{"formula": "amorphous indium gallium zinc oxide with an atomic ratio of In:Ga:Zn = 1:2:1", "case": "O atom (neighbours Ga at 1.85 Å (which has 4 O), Ga at 1.86 Å (4 O), Zn at 2.00 Å (4 O); 3.36 Å from the defect) at an O vacancy (charge +2; the missing O was bonded to 2 Ga and 1 Zn; nearest metals Zn at 2.1 Å, Ga at 2.3 Å, Ga at 2.9 Å, Ga at 3.0 Å and Zn at 3.7 Å), 1 eV broadening, energies calibrated against the measured ZnO peak", "xc": "r2SCAN with half a core hole", "remark": "not checked against measurements; a learned potential made the glass", "peak absorption cross section at the oxygen K edge (1st peak out of 3) [Mb]": 1.08, "O K-edge XAS peak cross-section (peak 2 of 3) [Mb]": 1.06, "O K-edge XANES intensity at the top of peak 3 of 3 (as a cross section) [Mb]": 0.44}
{"formula": "β-phase Si3N4 (0001) surface with areal densities of 6.0 NH2/nm² and 6.0 NH/nm²", "case": "band of the N-H stretch of hydrogen-bonded NH bonded to two Si (one mode per cell) at the reacting site after the step N-H* + Si(nPr)(OMe)3 → N-Si(nPr)(OMe)2* + MeOH, 1.5 nm² surface cell", "xc": "GGA-PBEsol", "remark": "not checked against measurements; the product may have lower forms", "absolute IR intensity A per cell (E-field perpendicular to the surface) [km/mol]": 72}
{"formula": "the reaction SiH4* → SiH3* + H* on Ni/Si-terminated NiSi(111) precovered with 1.7 CH2CHCH2 per nm²", "case": "1.16 nm² cell", "xc": "harmonic transition-state theory on RPBE//rev-vdW-DF2", "log10 kb (s⁻¹ per site, unit coverages) at 300 °C": 0.3, "log10 of the reactive sticking coefficient at 300 °C, neglecting site blocking by the layer": -6.2}
{"formula": "Cl-Ge(111) surface with each top Ge atom singly terminated", "case": "etch step (*Ge)3GeCl + F(g) → (*Ge)2GeClF + *Ge• (F• breaking the Ge-Ge back bond), cell area 1.25 nm²", "xc": "rev-vdW-DF2//r2SCAN+rVV10", "remark": "not checked against measurements", "energy of reaction (infinitely separated reactants to product) [eV]": -2.64}
{"formula": "hafnium zirconate (HfZrO4)", "sg": "No. 7", "case": "carbon-yttrium pair (C_{O}–Y_{Zr}), polar orthorhombic phase, Hf and Zr in alternate (001) planes, charge +2, spin 1/2, on the O site with 2 Hf and 2 Zr at a mean 2.19 Å, about C1 symmetry, nucleus: O with 1 Zr at 2.09 Å, 2 Hf at 2.11 to 2.29 Å and 1 Y at 2.35 Å, 2.77 Å from the atom with the most spin", "xc": "r2SCAN on HSE06 geometries", "nuclear quadrupole coupling constant of ¹⁷O [MHz]": -1.35, "spin-up minus spin-down electron count in the atom's Voronoi cell [electrons]": 0.035}
{"formula": "Mo(PF3)6-then-SiH4 thermal ALD of MoSi2 on Mo/Si-terminated tetragonal MoSi2 (110)", "case": "doses: 10 Pa for 2 s then 100 Pa for 10 s, with 5 s purges", "xc": "a mean-field microkinetic model on RPBE//rev-vdW-DF2 (worse than guessing on published processes)", "remark": "this model missed its lab check; no growth of MoSi2; that may be false, as this functional puts deposition too far uphill", "net growth per cycle of molybdenum at a deposition temperature of 100 °C [atoms/nm²]": 0.00, "net growth per cycle of silicon at a deposition temperature of 100 °C [atoms/nm²]": 0.00, "net growth per cycle of molybdenum at a deposition temperature of 200 °C [atoms/nm²]": 0.00, "net growth per cycle of silicon at a deposition temperature of 200 °C [atoms/nm²]": 0.00, "net growth per cycle of molybdenum at a deposition temperature of 300 °C [atoms/nm²]": 0.00, "net growth per cycle of silicon at a deposition temperature of 300 °C [atoms/nm²]": 0.00}
{"formula": "hafnon (hafnium(IV) silicate)", "case": "nitrogen-vacancy pair (N_{O}–v_{O}), charge +3, C1 symmetry, local vibrational mode: the 2nd highest of 2, in a phonon gap", "xc": "r2SCAN meta-GGA", "remark": "its lab check passed, but had no case like this", "harm. freq. [1/cm]": 759, "harmonic LVM frequency (defect nitrogen as ¹⁵N instead of ¹⁴N) [1/cm]": 741}
{"formula": "reaction RuCp2* → Ru(cyclo[CCHCHCHCH])(Cp)* + H* on Ru(10-15) precovered with 8.9 NH per nm²", "case": "supercell area of 1.69 nm²", "xc": "harmonic transition-state theory on RPBE//rev-vdW-DF2", "remark": "any barrier to entering the layer is left out; may be too fast, as any rise to the separated fragments isn't counted", "log10 of the reactive sticking coefficient at 300 °C, neglecting site blocking by the layer": -14.9}